- TlBiCl6 (P312, #149): G0W0@r2SCAN calculated band gap by G0W0 3.40 eV
- SrBi2O6 (P-31m, #162): G0W0@r2SCAN calculated band gap by G0W0 3.12 eV [measured: band gap = 1.93 eV (PbSb2O6 type)]